Q: What does r²SCAN + SOC give for WTi₃ in Fm-3m?
A: The spin part of the magnetisation is 0.39 T.

Task: estimate the r²SCAN + SOC result for Pd₃FeSc₄ in P4/mmm.
Answer: spin part of the magnetisation 0.10 T

Q: What does r²SCAN + SOC give for RhFe₃Y₂ in P6₃/mmc?
A: The spin part of the magnetisation is 0.77 T.

Q: What does r²SCAN + SOC give for Zr2Fe3Sn in P63/mmc?
A: The spin part of the magnetisation is 0.56 T.

Q: What does r²SCAN + SOC give for Fr2MoOF5 in I4mm?
A: The spin part of the magnetisation is 0.06 T.

Q: What does r²SCAN + SOC give for ScFeP in Pnma?
A: The spin part of the magnetisation is 0.54 T.

Q: What does r²SCAN + SOC give for AlPdCoMn in F-43m?
A: The spin part of the magnetisation is 1.11 T.

Task: estimate the r²SCAN + SOC result for CuV4Se8 in F-43m.
Answer: spin part of the magnetisation 0.26 T

Task: estimate the r²SCAN + SOC result for C₅H₁₁GdO₈ in P2₁/m.
Answer: spin part of the magnetisation 0.35 T

Task: estimate the r²SCAN + SOC result for ZnCoMn in I4mm.
Answer: spin part of the magnetisation 1.49 T

Task: estimate the r²SCAN + SOC result for IrFeZr₂ in Fm-3m.
Answer: spin part of the magnetisation 0.18 T

Task: estimate the r²SCAN + SOC result for Fe₇Ge₄ in P-6m2.
Answer: spin part of the magnetisation 1.32 T